First-principles data

Ga1 Ge1 Ir2 O8 (space group Immm) by r²SCAN -> enthalpy of formation -1.32 eV atom⁻¹
Au7 Ir3 Zr5 (space group Cmcm) by r²SCAN -> enthalpy of formation -0.71 eV atom⁻¹
Ca5 Pt3 (space group I4/mcm) by r²SCAN -> enthalpy of formation -0.87 eV atom⁻¹
Ge3 O8 Pt1 (space group P-421m) by r²SCAN -> enthalpy of formation -1.52 eV atom⁻¹
H2 O1 Zn2 (space group I-4m2) by r²SCAN -> enthalpy of formation -0.55 eV atom⁻¹
Sr4Th3Sn2As8 (space group R-3m) by HSEsol -> enthalpy of formation -1.27 eV atom⁻¹
Ge1 N1 O27 Si8 Y7 (space group P1) by PBE0 -> enthalpy of formation -3.13 eV atom⁻¹
In2 Rh2 Zr3 (space group I4/mmm) by PBEsol -> enthalpy of formation -0.50 eV atom⁻¹
As2 Cs1 Mn6 Ni4 (space group I4/mmm) by r²SCAN -> enthalpy of formation -0.35 eV atom⁻¹
Ca2 Li3 N4 P1 (space group C2/m) by r²SCAN -> enthalpy of formation -0.99 eV atom⁻¹
Na2 O6 Te1 Zr1 (space group R3) by r²SCAN -> enthalpy of formation -2.21 eV atom⁻¹
B2 Mg3 N4 (space group I213) by HSE06 -> enthalpy of formation -0.89 eV atom⁻¹
Au3 Cs1 Ga4 (space group P4/mmm) by r²SCAN+rVV10 -> enthalpy of formation -0.21 eV atom⁻¹
O10 Rb1 Y10 (space group I4/mmm) by r²SCAN+rVV10 -> enthalpy of formation -3.03 eV atom⁻¹
Mo1 Nb2 O11 W1 (space group P21/m) by r²SCAN+rVV10 -> enthalpy of formation -2.50 eV atom⁻¹
C3 Pb2 Zr4 (space group P-3m1) by r²SCAN+rVV10 -> enthalpy of formation -0.78 eV atom⁻¹
C1 O3 Ra1 (space group P21/m) by r²SCAN+rVV10 -> enthalpy of formation -2.41 eV atom⁻¹
Ti12Tl5C8 (space group P-6m2) by r²SCAN -> enthalpy of formation -0.76 eV atom⁻¹
Cu1 O7 P2 Rh1 (space group P21) by r²SCAN+rVV10 -> enthalpy of formation -1.74 eV atom⁻¹
Ni5Ta11O32 (space group Cmmm) by r²SCAN -> enthalpy of formation -2.71 eV atom⁻¹
K1 N1 O1 Ti1 (space group P4/nmm) by r²SCAN -> enthalpy of formation -2.12 eV atom⁻¹
Ba1 La1 Pd4 Si4 (space group P4/mmm) by r²SCAN -> enthalpy of formation -0.80 eV atom⁻¹
In34 N36 W1 (space group P3) by r²SCAN -> enthalpy of formation -0.10 eV atom⁻¹
Ca1 Ga3 Ni1 Y1 (space group Cm) by r²SCAN -> enthalpy of formation -0.60 eV atom⁻¹
Hf3 Ti5 Zr1 (space group P-62m) by LDA -> enthalpy of formation 0.01 eV atom⁻¹
Ga2 O7 Si2 (space group C2/c) by r²SCAN -> enthalpy of formation -2.57 eV atom⁻¹
Ag1 Ba2 O6 W1 (space group I4/m) by r²SCAN+U -> enthalpy of formation -2.35 eV atom⁻¹
As1 B1 F4 Hg3 S1 (space group P3m1) by r²SCAN+rVV10 -> enthalpy of formation -1.65 eV atom⁻¹
Al2 Li1 Ru1 (space group P4/mmm) by r²SCAN -> enthalpy of formation -0.53 eV atom⁻¹
Mg1 Na2 O12 Si4 Sn1 (space group P2/c) by r²SCAN -> enthalpy of formation -2.76 eV atom⁻¹
Ir8Zn24B (space group P-1) by r²SCAN -> enthalpy of formation -0.20 eV atom⁻¹
AuZn4 (space group I4/m) by r²SCAN+rVV10 -> enthalpy of formation -0.10 eV atom⁻¹